1. SnF<sub>4</sub> (001) surface, reaction Sn(C2H5)* + 3 F* → Sn vacancy + SnF3(C2H5)(g) at a top Sn atom (originally bonded to 6 F), 1.65 nm² surface cell: ωB97M-V//r²SCAN+rVV10 (remark: not checked against measurements) energy cost of releasing the etch product from the surface into the gas phase 4.61 eV
2. fluorinated monoclinic HfO<sub>2</sub>(-111) surface at a F coverage of 18.3 nm⁻², reaction Hf(C2H5)3* + F* → Hf vacancy + HfF(C2H5)3(g) at a top Hf atom (originally bonded to 6 F; already out on the surface, 6.3 Å from its lattice site), rebuilt surface, 1.31 nm² simulation cell: RPBE//r²SCAN+rVV10 (remark: not checked against measurements; the surface has many rebuilt forms, and lower ones may exist; the surface is metastable, as it has a lower form) energy cost of releasing the etch product from the surface into the gas phase 0.36 eV